Computed values

[GW (G0W0 from HSE06)] orthorhombic Bi₃AsSe₃O₄ (Amm2): computed band gap = 1.35 eV